Calculated properties

Al1 Ga3 Se1 Te5 (space group Cm), (0 1 0)-oriented surface, d_slab = 8.3 Å
functional: DFT (LDA)
ionization potential: 5.40 eV

TaMoSe2Te2 (space group P3m1), neutral Mo vacancy (next to 3 Se and 3 Te), 36-atom cell, from the pure elements
functional: r2SCAN+rVV10
remark: doubtful: it includes the strain energy of another functional's geometry
formation energy: 3.82 eV

Ag3 Au2 Mg4 (space group P-3m1)
functional: rev-vdW-DF2
density of states within about 0.4 eV of the Fermi level: 0.258 states/eV per atom

N6 Nb4 Ta1 V1 (space group R3), Va(Nb) (q = 0) (site 2 of 2), relative to the pure elements, supercell of 48 atoms
functional: BEEF-vdW
remark: doubtful: it includes the strain energy of another functional's geometry
formation energy: 2.03 eV

bct Sn (space group I4/mmm), (0 0 1)-oriented surface, d_slab = 11.8 Å
functional: DFT-PBEsol
remark: doubtful
density of states within about 0.2 eV of the Fermi level: 0.618 states/eV per atom

Au1 Pt2 (space group I4/mmm), (1 1 0)-oriented surface, d_slab = 7.9 Å
functional: hybrid DFT (HSE06)
remark: doubtful: it includes the strain energy of another functional's geometry
surface energy: 1.64 J/m²

TiRuO4 (space group P21/c), (001) surface, 4.9 Å film
functional: DFT (r2SCAN)
mean distance to the nearest neighbour: 1.850 Å
distance between the film's outermost nuclei: 3.898 Å
shortest distance between two atoms: 1.821 Å

RbKCd2As2 (space group P4mm)
functional: DFT (r2SCAN)
lattice constant a: 4.607 Å
lattice constant c: 8.139 Å